First-principles data

[binary-encounter-Bethe (BEB) theory on Hartree-Fock orbitals with an ωB97M-V threshold] gaseous Ta(iPr)F4, name: tetrafluoro(isopropyl)tantalum (remark: not checked against measurements; Hartree-Fock's electronic state may differ from DFT's): σ_ion (total, electron impact, 100 eV) = 14.2 Å², σ_ion (total, electron impact, 200 eV) = 12.4 Å², σ_ion (total, electron impact, 500 eV) = 7.88 Å², σ_ion (total, electron impact, 1000 eV) = 4.94 Å²
[ωB97M-V//ωB97X-D3(BJ)] the gas-phase dissociation P(CF3)⁺ (rearranged) → P⁺ + CF3 (remark: not checked against measurements): reaction energy for dissociation at 0 K = 5.01 eV
[r²SCAN on r²SCAN+rVV10 geometries] non-crystalline sp² BN, reaction B-N + HF → B-F + H-N of one molecule with one B-N bond, a single typical 1.42 Å bond between the attacked B (bound to 3 N) and the leaving N (bound to 3 B, angles to the bond 102° and 115°) (remark: the same calculation in r2SCAN+rVV10 missed its lab check on reaction energies; the glass is a bond-switching model; the molecule splits at another bond first; the attacked bond doesn't fully break): reaction energy relative to the gas-phase molecule and the pristine glass (negative = exothermic) = -0.66 eV
[PBE0-D3(BJ)//ωB97X-D3(BJ)] gas-phase dissociative ionization e⁻ + nPrOH → nPr⁺ (rearranged) + OH + 2 e⁻, parent molecule: 1-propanol: thermochemical reaction threshold ΔE(0 K) = 11.05 eV
[r²SCAN+rVV10] Cu(111) with an adatom, reaction CuCl(py)* → CuCl(py)(g) (py = pyridine) at the added Cu atom (originally bonded to 3 Cu), 1.37 nm² cell (remark: not checked against measurements): energy to desorb the etch product = 2.13 eV
[rev-vdW-DF2//r²SCAN+rVV10] Mo(110) (clean surface), reaction MoO2Cl2 → MoOCl2* + O* at a full inhibitor layer of CF3COOH (bound by CF3COOH → C2OF3* + O* + ½ H2; 3.9 per nm²), A = 1.54 nm² per cell (remark: not checked against measurements; its electronic state is in doubt): transition-state energy relative to the separated reactants = -1.11 eV, ΔE‡ (from the adsorbed state) = 0.33 eV, E_TS(inhibited) − E_TS(uninhibited), each at its best site = 3.54 eV
[transition-state theory on HSE06-D3(BJ)//r²SCAN+rVV10] amorphous Al2O3 surface bearing 7.2 OH groups per nm², reaction O-H* + Hf(MeCp)2Me2 → O-Hf(MeCp)2Me* + CH4 (Hf(MeCp)2Me2 = dimethylbis(methylcyclopentadienyl)hafnium), cell footprint 2.22 nm², gas pressure set to 10 Pa (remark: r2SCAN+rVV10 missed its lab check on sticking probabilities; includes a surface proton's move; one patch of a glass that a learned potential made; the slab has a lower form): activation energy of the reaction from the adsorbed state, from the local Arrhenius slope at 250 °C = 0.31 eV, log k (base 10, k in s⁻¹) for the surface reaction from the adsorbed state at 250 °C = 8.0
[transition-state theory on r²SCAN+rVV10] (101) face of α-cristobalite (SiO2) bearing 4.9 chlorine atoms per square nanometer, Mo(CO)6 adsorbed, cell footprint 1.63 nm², gas pressure set to 10 Pa (remark: not checked against measurements): lg θ_eq for molecular adsorption at 250 °C, with no reactions considered = -9.2
[r²SCAN+rVV10] wz-AlN with La on 8.33% of all cation sites, added plane by plane to adjacent (0001) layers, Al44La4N48 cell at its equilibrium lattice parameters: calculated density = 3.763 g/cm3, effective polar phonon frequency normal to the c axis = 588 cm⁻¹, effective polar phonon frequency along c = 545 cm⁻¹
[RPBE//r²SCAN+rVV10] Co(0001) (clean surface), Hf(NO3)4 adsorbed, A = 0.84 nm² per cell (remark: not checked against measurements; a lower, reacted state exists): energy of molecular adsorption, with negative values meaning bound = 0.20 eV
[DFT (r2SCAN)] amorphous In-Ga-Zn oxide (In:Ga:Zn = 1:3:6), O atom (bonded to 3 Zn at 1.89 to 1.92 Å), defect-free, quenched sample 3 (remark: such values missed their lab check; a learned potential made the glass): ¹⁷O C_Q = 2.93 MHz, electric field gradient asymmetry parameter = 0.61
[r²SCAN-D4/SMD//B3LYP-D4] aqueous cleavage of the Zn-O bond of Zn(OH)(H2O)2-OGa(OH)2(H2O) (a cluster model of an oxide of In, Ga, Zn or Sn, such as IGZO or ITO) by acid hydrolysis with H3O⁺, extra explicit H2O: 3, etchant: 1 mol/L, reaction type: hydrolysis (remark: this method missed its lab check; the change with temperature is unreliable; the metal has fewer neighbors than in many solids, so may react far more easily than its film; the metal may hold too few waters; ωB97M-V's barriers on metals are below measured ones; forms with a further bridge, which can be much lower, were left out): log10 k (Eyring, per bond, k in s⁻¹, 80 °C, 1 M etchant) = 10.2, log10 k (Eyring, per bond, k in s⁻¹, 160 °C, 1 M etchant) = 10.6